Simulation summary

YSc2InN4 [Pmm2] by PET-OMat-S+D3(BJ) (machine-learned potential) -> bulk modulus B 183 GPa
PdNi3Si4 [Pm] by GFN1-xTB (tight binding) (remark: doubtful: it relaxed to a cell whose proportions differ from the given one's by over 8%) -> bulk modulus B 101 GPa
Pt3Au intermetallic [#221] by GGA-PBEsol -> bulk modulus B 258 GPa
ZnHgSeTe [P3m1] by GGA-PBE -> bulk modulus B 40 GPa
Ag [Fm-3m] by GGA-PBE -> bulk modulus B 90 GPa; vs observed: bulk modulus 100.7 GPa (300 K)
ScSbSe2Te [#160] by LDA -> bulk modulus B 39 GPa
Ge5C7 [#156] by GGA-PBE -> bulk modulus B 100 GPa
rock-salt TiC [Fm-3m] by PET-OMAD-S (machine-learned potential) -> bulk modulus B 277 GPa; vs observed: bulk modulus 242 GPa (cubic, polycrystal, 293 K)
HfTaNb2N4 [P3m1] by PET-MAD-S 1.6 (machine-learned potential) -> bulk modulus B 257 GPa
yttrium gallium aluminum nitride (Y2GaAlN4) [#156] by SevenNet-l3i5 (machine-learned potential) -> bulk modulus B 131 GPa
titanium tin sulfide (TiSnS4) [#156] by MACE-MPA-0+D3(BJ) (machine-learned potential) -> bulk modulus B 46 GPa
HfSi2CGe2 [P3m1] by PET-MAD-S 1.6 (machine-learned potential) -> bulk modulus B 103 GPa